α-cristobalite SiO2(101) terminated by 4.9 non-geminal single silanol groups per nm², reaction O-H* + Ni(iPr-amd)2 → O-Ni(iPr-amd)* + HiPr-amd (first ligand exchange; iPr-amd = N,N'-diisopropylacetamidinato), cell cross-section 1.63 nm² parallel to the surface
functional: r²SCAN+rVV10
remark: not checked against measurements
adsorption energy before reaction (negative if bound): -1.48 eV
reaction energy (from the separated reactants to the separated products): -0.42 eV
reaction energy (from the separated reactants to the separated products, at the best site found): -0.64 eV